Simulation summary

Formula & Space group & System & Functional & Remark & Result \\
\hline
α-cristobalite SiO$_2$ (101) with silanol number α$_{OH}$ = 4.9 nm⁻² (single silanols) & - & N atom (in C10H26HfN3; bonded to H, C and Hf; accepting an H bond from O) of the adsorbed product of the step O-Hf(NEt2)3* → O-Hf(NHEt)(NEt2)2* + CH2=CH2 (earlier: Hf(NEt2)4 binds at O-H and loses NEt2 as HNEt2), coverage 0.61 × 10¹⁴ cm⁻² & HSE06 ΔSCF on r2SCAN+rVV10 geometries & not checked against measurements; the product may have lower forms & core-level N 1s binding-energy shift (relative to N bonded to 2 C and Hf in gaseous Hf(NEt2)4) 0.60 eV \\
amorphous TiO2 with 4.1 OH per nm² & - & reaction [C2H3O2]* + Hf(NMe2)4 → NMe2* + [C2H3O2]Hf(NMe2)3* (Hf(NMe2)4 = tetrakis(dimethylamido)hafnium) at a full inhibitor layer of acetic acid (bound by AcOH + OH* → C2H3O2* + H2O; 4.1 per nm²), 1.46 nm² cell, gas at 10 Pa & transition-state theory on HSE06-D3(BJ)//r2SCAN+rVV10 & not checked against measurements; a higher saddle may lie on the way; an unconfirmed saddle; in the adsorbed product the ligand only bridges to the surface; one patch of a glass that a learned potential made; with estimated vibrations & log10 of the reverse rate constant in s⁻¹ (250 °C) 8.7 \\
GaN(0001), with OH on three in four of the top Ga atoms and H2O on the rest, after adsorbing 1.0 HCl per nm² & - & 1.05 nm² cell & r2SCAN+rVV10 & the polar slab has an unscreened field; the starting surface has a lower form & shift of the vacuum level from the unmodified surface (against the potential deep in the slab) 0.39 eV \\
HfF$_4$(100) plus one HfF$_4$ unit & - & reaction HfCl* + F* + HCl(g) → HfCl2* + HF(g) at the added Hf atom (originally bonded to 6 F), lateral cell area of 1.52 nm² & rev-vdW-DF2//r2SCAN+rVV10 & not checked against measurements & reaction energy of the ligand's uptake 0.38 eV \\
bare Mo(110) slab & - & N atom (in C5H15N2Si; bonded to 2 C and Si, and to Mo of the surface) of reacted SiMe2(NMe2)2 (split into C5H15N2Si (on Mo) and CH3 (on Mo)), coverage 0.89 × 10¹⁴ cm⁻² & PBEsol ΔSCF on r2SCAN+rVV10 geometries & its lab check passed, but had no case like this; other products may be lower & core-level N 1s binding energy (from the Fermi level, calibrated to one measured line) 399.22 eV \\
dissociation of adsorbed cyclo[C(CH$_2$CH$_3$)(SiH)CHCHCHCH] into adsorbed EtCp and SiH on the Si-terminated IrSi(011) surface (lattice parameters b < a < c) & - & - & rev-vdW-DF2 & not checked against measurements & reaction energy (each species adsorbed separately) 0.19 eV \\
gaseous MoMeCl3 & - & name: trichloro(methyl)molybdenum & binary-encounter-Bethe (BEB) theory on Hartree-Fock orbitals with an ωB97M-V threshold & not checked against measurements; Hartree-Fock's electronic state may differ from DFT's & peak total electron-impact ionization cross section 16.2 Å²; electron energy at the peak of the ionization cross section 73 eV \\
bare Ru(0001) & - & HfCl4 adsorbed on a full inhibitor layer of benzotriazole (bound by benzotriazole → C6H5N3*; 1.9 per nm²), less one molecule per cell,, 1.57 nm² cell & transition-state theory on rev-vdW-DF2//r2SCAN+rVV10 & not checked against measurements; with estimated vibrations & Arrhenius activation energy of molecular desorption (250 °C) 2.57 eV; log10 of the rate constant of molecular desorption in s⁻¹ (150 °C) -13.0; log10 of the rate constant of molecular desorption in s⁻¹ (250 °C) -7.2; log10 of the rate constant of molecular desorption in s⁻¹ (350 °C) -3.2 \\
H$_2$S adsorption complex on hydroxylated m-HfO$_2$($\bar{1}$11) (2.3 terminal OH/nm², 2.3 bridging OH/nm², 2.3 H$_2$O/nm²) & - & coverage 0.76 per nm², reacted: split into SH (on Hf) and H (on O), 1 S-H bond opened & RPBE-D3//r2SCAN+rVV10 & not checked against measurements; other products may be lower & reactive adsorption energy from the gas (negative if exothermic) -0.53 eV \\
gas-phase dissociative electron attachment e⁻ + HfCpH2 → HfH2⁻ + Cp & - & - & r2SCAN-D4//ωB97X-D3(BJ) & not checked against measurements & thermochemical threshold energy at 0 K 4.09 eV \\
V_O near an interface of HfO$_2$/SiO$_2$/Si(001) & - & 1.1 Å into the amorphous HfO2 from interface 2, the first interface of SiO2 with HfO2, total charge 0, reaction: the O vacancy + H2 → 2 H on its cations & HISS & one path at one site in one model; the H2 is bound to the site; a doubtful saddle; no saddle lies above both ends; not checked against measurements & reverse barrier 2.62 eV \\
amorphous InGaZnO4 & - & O atom (bonded to 1 In, 1 Ga and 1 Zn at 1.82 to 2.06 Å), defect-free, quenched sample 1 & LAK on r2SCAN geometries & such values missed their lab check; a learned potential made the glass & quadrupole coupling C_Q of ¹⁷O -4.22 MHz \\
amorphous In-Ga-Zn oxide (In:Ga:Zn = 4:1:1) & - & In atom (with a share of the trapped electrons; neighbours O at 2.07, 2.10, 2.30 and 2.43 Å; nearest metal Ga at 2.80 Å; 1.67 Å from the defect) at an O vacancy (charge 0; the missing O was bonded to 1 In, 1 Ga and 2 Zn; nearest metals Ga at 1.6 Å, In at 1.7 Å, Zn at 2.4 Å, Zn at 2.5 Å and Zn at 3.5 Å) & r²SCAN & such values missed their lab check, which had only other elements; a learned potential made the glass & quadrupole coupling C_Q of ¹¹⁵In 277 MHz; field-gradient asymmetry η 0.39 \\
gaseous hmds & - & name: bis(trimethylsilyl)aminyl radical & PBE0-D3(BJ)//ωB97X-D3(BJ) & not checked against measurements & vertical ionization energy 8.32 eV; adiabatic ionization energy (the cation is rearranged) 5.62 eV; vertical electron affinity 1.85 eV; anion vertical detachment energy 2.90 eV \\
V_O in amorphous In-Ga-Zn-O (In:Ga:Zn = 1:3:6 at. ratio) & - & structure 8, 154 atoms per cell, E$_F$ = E$_C$, μ = ½E(O$_2$) & r²SCAN & a learned potential made the glass; not checked against measurements & formation energy at the most stable site (charge +2) 2.22 eV; formation energy at the most stable site (charge 0) 2.85 eV \\
HfZrO4 & Pc & vacancy of O, on the O site with 2 Hf + 1 Zr neighbours at a mean 2.11 Å, net spin 0 μB at charge +2 and 1 μB at charge +1 & HSE & such barriers missed their lab check, and real ones can be far lower & Marcus capture barrier (electron capture at charge +2) 0.10 eV \\
gaseous Ti(nPr)4 & - & - & PBE0-D3(BJ) & - & Ti-C distance (centre to ligand) 2.070 Å; intrinsic atomic orbital charge on the central Ti 1.39 e; Bader charge on the central Ti 1.92 e \\
β-Si$_3$N$_4$(0001) (6.0 NH$_2$ nm⁻², 6.0 NH nm⁻²) covered with 2.7 nm⁻² of adsorbed HF & - & lateral cell area of 1.50 nm² & r2SCAN+rVV10 & from a provisional projection & mean ICOHP of the intact back bonds to N before the modification (surface Si bonded to 1 F of the added atoms) -8.21 eV; mean ICOHP of the intact back bonds to N after the modification (surface Si bonded to 1 F of the added atoms) -8.52 eV \\
epitaxial Mo strained to the in-plane lattice of Al(111) & - & 2 atomic layers thick & r2SCAN+rVV10 & - & work function 4.73 eV; shortest distance from the first layer to substrate Al 2.75 Å; magnitude of the top layer's Hirshfeld spin moment per atom 0.00 μB; top layer's d-band centre relative to the Fermi level -0.03 eV \\
gaseous MoCl5(NHMe) & - & name: pentachloro(methylamido)molybdenum & ωB97M-V//ωB97X-D3(BJ) & not checked against measurements & vertical ionization energy 10.07 eV \\
gas-phase dissociative attachment (e + BCl$_2$(OH) → OH + BCl$_2$⁻) & - & - & ωB97M-V//ωB97X-D3(BJ) & not checked against measurements & thermochemical threshold energy at 0 K 4.94 eV \\
pair of neutral Ti and Pt atoms in vacuum & - & zero of energy at infinitely separated atoms, lowest electronic state obtained & scalar-relativistic r2SCAN & not checked against measurements; r2SCAN's free Ti atom has a configuration that isn't the lowest in CCSD(T); lacks spin-orbit coupling, which matters here & interaction energy (1.6 Å apart) 1.989 eV; interaction energy (1.8 Å apart) -3.111 eV; interaction energy (2 Å apart) -4.688 eV \\
zinc-blende boron phosphide & - & hafnium at the boron position, charge state +1, Hf relaxed off-center & r²SCAN & - & distance from Hf to P (the 3 nearest P among the neighbors of Hf and of its starting site) 2.32 Å; stretching force constant between Hf and P (the 3 nearest P among the neighbors of Hf and of its starting site) 18.2 eV/Å²; distance from Hf to B (the 3 nearest B among the neighbors of Hf and of its starting site) 2.59 Å; stretching force constant between Hf and B (the 3 nearest B among the neighbors of Hf and of its starting site) 2.3 eV/Å²; distance from Hf to P (the 4th nearest P among the neighbors of Hf and of its starting site) 2.71 Å; stretching force constant between Hf and P (the 4th nearest P among the neighbors of Hf and of its starting site) 4.3 eV/Å² \\
gaseous Co(acac)(C4H6) & - & C4H6: butadiene, acac: acetylacetonato & PBE0-D3(BJ) & a ground state's spin is unsure & energy of the singlet relative to the triplet 52.2 kJ/mol \\
perovskite CaTiO3 with 1 Ge for Ti in 8 formula units & - & stress-free, space group P-1, pseudocubic axes a ≤ b ≤ c, single domain at 0 K and fixed strain & LDA & the same calculation in r2SCAN+rVV10 missed its lab check; functionals disagree over twofold along one direction; r2SCAN+rVV10 overestimates undoped CaTiO3's permittivity & lowest principal static permittivity 102; middle principal static permittivity 122; highest principal static permittivity 131 \\
hafnon (hafnium silicate) & - & silicon-on-hafnium antisite, energetically preferred configuration in each charge state & HSE & the supercell may bias an open shell's anisotropy; it may have changed its form; a charge isn't stable at this strain; not checked against measurements & transition level above the valence band top at -2% biaxial strain in the (001) plane (-1/-2) 5.810 eV \\
(01$\bar{1}$2)-oriented InF$_3$ surface & - & reaction In* + 3 F* + CH3OH(g) → In vacancy + InF2(OCH3)(g) + HF(g) at a top In atom (originally bonded to 6 F), lateral cell area of 1.17 nm² & HSE06-D3(BJ)//r2SCAN+rVV10 & r2SCAN+rVV10 missed its lab check on which materials etch & overall reaction energy per atom removed 5.14 eV \\
CO2 adsorbed on Hf/N-terminated HfN(100) & - & - & optB88-vdW//rev-vdW-DF2 & the same calculation in rev-vdW-DF2 missed its lab check; the program warned about an electronic state & adsorption energy (negative if bound) -1.83 eV; formation energy (against H2O(g), CH4(g) and H2(g)) 0.04 eV \\
vacancy-compensated Al-doped Pca2₁ HfO$_2$, Al on 6.25% of cation sites and vacancies on 1.56% of O sites & - & ε = -3% (biaxial), (001) film, Hf$_{30}$Al$_2$O$_{63}$ SQS supercell, uniform P reversal, spacer and polar layers trading places & r²SCAN & not checked against measurements & switching barrier 71.8 meV per formula unit; energy of the reversed state relative to the start, with the dopants left in place 34.3 meV per formula unit; spontaneous polarization (half the charge switched along c) 52.8 μC/cm² \\
MoP (molybdenum phosphide) & #187 & isolated [0001] nanowire with a diameter of 0.48 nm, made, longitudinal transport at 300 K, one 4-atom Mo$_2$P$_2$ unit per period & RPBE on rescaled r2SCAN geometries & not checked against measurements; partly reconstructed from the ideal cut & ballistic conductance (Fermi level shifted by -0.2 eV) 1.57 G₀; ballistic conductance (Fermi level shifted by -0.1 eV) 0.0675 G₀; ballistic conductance (Fermi level shifted by +0.1 eV) 0.0383 G₀; ballistic conductance (Fermi level shifted by +0.2 eV) 0.739 G₀ \\
interstitial H in amorphous In-Ga oxide (In:Ga = 2:1) & - & charge -1, as a hydroxyl whose O is bonded to Ga at 1.97 Å, In at 2.32 Å, In at 2.41 Å, with the next O 1.7 Å from H & r²SCAN & a learned potential made the glass; this method's wavenumbers just missed their lab check & harmonic O-H stretch wavenumber 2932 cm-1; O-H bond length 1.006 Å; Bader charge of H 0.60 e \\
MgO (magnesium oxide) & - & carbon at the oxygen position & HSE & a further charge may be stable & lowest stable charge -2 e \\